crystal; symmetry; case; method; remark; result
pristine RuAl(110); -; "surface Ru atom (bonded to 6 Al and 4 Ru, and to C and S of the adsorbate; level with the adsorbate-free surface's top heavy atom) beside intact adsorbed COS, adsorbed at an areal density of 1.00/nm²"; r2SCAN ΔSCF on r2SCAN+rVV10 geometries; "its lab check passed, but had no case like this; its calibration, in a metal, may not carry over; at best metastable, as a reacted form is lower"; Fermi-referenced Ru 3d5/2 XPS binding energy calibrated to a single measured peak 278.94 eV
fourth intermediate in the aqueous cleavage of the Ge-O bond of GeF3-OGe(OH)3 (a cluster model of GeO2) by HCl; -; "3 further explicit waters, etchant at 1 mol/L, its parts already together, associative path; at this point: adduct"; B3LYP-D4/C-PCM; -; "internuclear distance of the scissile Ge–O bond to the leaving group 2.065 Å; Ge-Cl bond length (entering group) 2.257 Å; angle subtended at the central atom by the added group and the leaving group 178 degrees"
CoH(PF2) adsorbed on Al/Co-terminated CoAl(110); -; -; rev-vdW-DF2; "this method missed its lab check; some starts fell apart, so it may be short-lived"; formation energy w.r.t. Co(s) + HF(g) + PH3(g) + H2(g) -2.03 eV
gas-phase ligand-exchange reaction NbBr5 + Al(CH3)3 → Nb(CH3)Br4 + Al(CH3)2Br; -; -; transition-state theory with Eckart tunneling on ωB97M-V//ωB97X-D3(BJ); "not checked against measurements; one step's saddle wasn't found in DFT; overstated, as the saddle lies below the reactants"; "log10 of the reaction efficiency k/k_coll at 100 °C in the high-pressure limit 0.0; log10 of the reaction efficiency k/k_coll at 200 °C in the high-pressure limit -0.1; log10 of the reaction efficiency k/k_coll at 300 °C in the high-pressure limit -0.6; log10 of the reaction efficiency k/k_coll at 400 °C in the high-pressure limit -1.3"
amorphous oxide with a metal composition of In:Ga:Zn = 2:1:1; -; "O atom (bonded to 2 In and 1 Ga; 2.61 Å from the defect) at an O vacancy (charge +2; the missing O was bonded to 2 In and 2 Zn; nearest metals Zn at 1.8 Å, Zn at 2.1 Å, In at 2.3 Å, In at 2.7 Å and Ga at 3.3 Å)"; r²SCAN; "such values missed their lab check; a learned potential made the glass; includes a lasting rearrangement of the glass"; "¹⁷O quadrupolar coupling constant C_Q 5.82 MHz; quadrupolar asymmetry parameter ηQ 0.68"
ZrF4 bulk; C2/c; etch reaction ZrF4(s) + 3 NH3(g) → ZrF(NH2)3(g) + 3 HF(g); r2SCAN+rVV10; -; net reaction energy per atom removed 6.47 eV
protonolysis reaction WCl5 + CH3CH(CH3)OH → W(CH3CH(CH3)O)Cl4 + HCl in the gas phase; -; -; ωB97M-V//ωB97X-D3(BJ); "this method missed its lab check on transition metals' reaction enthalpies; strong spin-orbit coupling is left out"; "enthalpy change of the reaction at 298 K -60.8 kJ/mol; reaction Gibbs free energy (T = 100 °C, p = 1 bar) -52.7 kJ/mol; reaction Gibbs free energy (T = 200 °C, p = 1 bar) -49.8 kJ/mol; reaction Gibbs free energy (T = 300 °C, p = 1 bar) -47.0 kJ/mol; reaction Gibbs free energy (T = 400 °C, p = 1 bar) -44.2 kJ/mol"
GaS monolayer, free-standing, with one top-side S point vacancy and one Na atom; -; -; rev-vdW-DF2 on r2SCAN+rVV10 geometries; not checked against measurements; "out-of-plane diffusion barrier across the sheet from the top side, from the landing site 2.95 eV; permeation barrier through the sheet from the lower side, relative to the adsorption site where the atom lands 3.15 eV"
shorted metal-ferroelectric-metal structure of Pca2_1 Hf0.5Zr0.5O2(001) with Ti-terminated TiN(111) as top and bottom electrodes; -; 8 cation planes thick, ordered alloy, rock-salt TiN strained to fit the film, abrupt single-domain model, polarization counted from cubic fluorite, polarized from bottom to top, with one O vacancy between cation planes 6 and 7 from the bottom, on a site that is threefold in the bulk, one per 79 Å², neutral cell, planes counted from the interface that the polarization points away from; r2SCAN+rVV10; "not checked against measurements; the film became distorted at an interface"; "mean QTAIM charge of the cations in cation plane 7 2.40 e; mean QTAIM charge of the cations in cation plane 8 1.97 e"
amorphous SiO2 with 4.1 OH/nm²; -; cell's unreacted O-H bonds (4, held in place) around the step O-H* + SiPh(OMe)3 → O-SiPh(OMe)2* + MeOH, simulation cell of 1.5 nm²; PBEsol Born charges; "not checked against measurements; one small patch, and a learned potential made the glass; rough, from few k-points"; total integrated IR intensity of their stretching bands before the step (out-of-plane polarization) 34 km/mol
zinc blende aluminum arsenide; F-43m; Cl-on-As substitution, q = +2, no scattering by free electrons or holes; r2SCAN + T-matrix and Boltzmann transport; "this method missed its lab check on dopants that give free carriers; the defect's scattering is probably a little low; rough, as an atom is too loosely held to be harmonic"; "defect concentration nd that lowers κL by 10% at 300 K 1.8e+18 cm^-3; defect concentration nd that lowers κL by 50% at 300 K 2.8e+19 cm^-3"
rutile germania; -; F_i migration, path: the lowest for long-range travel along one line, charge -1; r²SCAN; "a rival form or path lies close; not checked against measurements"; "lowest principal value of the elastic dipole difference, saddle point minus orientation-averaged ground state (positive = expansive) -1.9 eV; ΔP2 (ΔP1 ≤ ΔP2 ≤ ΔP3), principal values of the saddle-point elastic dipole minus the orientation-averaged ground-state dipole, positive = expansive 2.1 eV; largest eigenvalue of ΔPij = Pij(saddle) − ⟨Pij(ground state)⟩ averaged over orientations (positive for lattice expansion) 6.0 eV"
first intermediate in the aqueous cleavage of the Si-O bond of SiF3-OB(OH)2 (a cluster model of borosilicate glass) by HF; -; "3 further explicit waters, etchant at 1 mol/L, associative path; at this point: adduct"; B3LYP-D4/C-PCM; -; internuclear distance of the scissile Si–O bond to the leaving group 1.649 Å
AlF3/α-AlF3(01-12) with one AlF3 unit added; -; reaction Al(Me2amd)2* + F* → AlF(Me2amd)2(g) (Me2amd = N,N'-dimethylacetamidinate) at the added Al atom (originally bonded to 5 F), cell area 1.92 nm²; HSE06-D3(BJ)//r2SCAN+rVV10; "not checked against measurements; a state may be metastable"; E_des of the etch product 3.49 eV
two-atom system of uncharged B and Cr in free space; -; lowest-energy electronic solution found, vs. two non-interacting atoms; scalar-relativistic LDA; not checked against measurements; "interaction energy at a separation of 0.35 Å 738.1 eV; interaction energy at a separation of 0.4 Å 527.3 eV; interaction energy at a separation of 0.45 Å 388.8 eV; interaction energy at a separation of 0.5 Å 291.6 eV; interaction energy at a separation of 0.6 Å 163.9 eV; interaction energy at a separation of 0.7 Å 90.38 eV"
4H-silicon carbide; -; O-on-C substitution next to an O-on-C substitution, most stable configuration of each charge state; HSE; not checked against measurements; "(+2/0) defect level above the top of the valence band 2.36 eV; pressure coefficient of ε(+2/0) − EV 5 meV/GPa; rate of change with pressure of EC − ET for the (+2/0) level -3 meV/GPa"
perovskite-phase CaTiO3 with Sn occupying 7 of the Ti sites in 8 formula units; -; constant-strain, single-domain values at 0 K for one stress-free quasirandom P-1 structure, pseudocubic axes ordered a ≤ b ≤ c; DFT-LDA; "the same calculation in r2SCAN+rVV10 missed its lab check; r2SCAN+rVV10 overestimates undoped CaTiO3's permittivity"; "mean static relative permittivity 20.7; zero-frequency relative permittivity along a 26.5; static dielectric constant along b 17.8; static permittivity parallel to the c axis 17.8"
CCHCHCCHC* on O-precovered Ru(0001), 9.8 O nm⁻²; -; A = 1.02 nm²; RPBE//rev-vdW-DF2; the same calculation in rev-vdW-DF2 missed its lab check on clean surfaces; "reaction energy of formation from gaseous CH4 and gaseous H2 10.00 eV; adsorption energy penalty vs. the clean surface (positive = weaker binding) 2.57 eV"
Cu2O(100) with a bridging OH density of 5.6 nm⁻², as a model of the native oxide on Cu; -; "reaction Ru(EtCp)2 → C14H17Ru* + H* (by C-H scission, and then H2O leaves to the gas; Ru(EtCp)2 = bis(ethylcyclopentadienyl)ruthenium) at a full inhibitor layer of acetylacetone (enol) (bound by Hacac + OH* → C5H7O2* + H2O; 2.8 per nm²), supercell area of 1.43 nm²"; rev-vdW-DF2//r2SCAN+rVV10; not checked against measurements; "apparent barrier (transition state vs. separated reactants) 2.42 eV; energy barrier with respect to the adsorbed state 2.98 eV; ΔETS, inhibited minus uninhibited surface, each at its best site 1.72 eV; reaction energy with the products still adsorbed, referenced to the separated reactants 1.71 eV; ΔE_rxn (separated reactants → separated products) 3.18 eV"
wurtzite AlN; -; (0001) film at +2% biaxial strain; r²SCAN; not checked against measurements; "static dielectric constant perpendicular to c at fixed strain 8.14; static dielectric tensor component ε33 at fixed strain 9.54"
clean wz-ZnO(10-10) surface; -; "surface Zn atom (bonded to 3 O, and to N of the adsorbate; level with the adsorbate-free surface's top heavy atom; Zn-O 1.91 to 2.01 Å, Zn-adsorbate N 2.04 Å) beside the adsorbed product of the step Hf(NMe2)4 → Hf(NMe2)3* + NMe2*, adsorbed at an areal density of 0.75/nm²"; r2SCAN ΔSCF on r2SCAN+rVV10 geometries; "its lab check passed, but had no case like this; the product may have lower forms"; "Zn 2p3/2 relative binding energy (substrate line set to zero) -0.02 eV; initial-state term of ΔEB(Zn 2p3/2) relative to the substrate line 0.02 eV; core-hole screening contribution to the Zn 2p3/2 BE shift relative to the substrate signal -0.04 eV"
amorphous oxide with a metal composition of In:Ga:Zn = 5:1:3; -; "O atom (bonded to 3 In and 1 Zn; 3.85 Å from the defect) at interstitial H (charge +1; as a hydroxyl; nearest metals In at 2.3 Å, In at 2.5 Å, In at 2.6 Å, Ga at 2.6 Å and In at 3.2 Å)"; HSE06 on r2SCAN geometries; "such values missed their lab check; a learned potential made the glass; the sign means little, as η is near 1"; ¹⁷O quadrupolar coupling constant C_Q -1.47 MHz
splitting of the Si–F bond in SiH(SiH3)2–F (a cluster mimicking Si after halogen-based etching) by molecular water under aqueous conditions; -; in neat water with 3 additional explicit waters, associative route; B3LYP-D4/C-PCM; this method missed its lab check; free energy rise between the two structures that determine the ωB97M-V barrier (25 °C) 71.9 kJ/mol
gas-phase dissociation AlCl(NEtMe) → AlCl + NEtMe; -; -; ωB97M-V//ωB97X-D3(BJ); not checked against measurements; BDE(0 K) 1.65 eV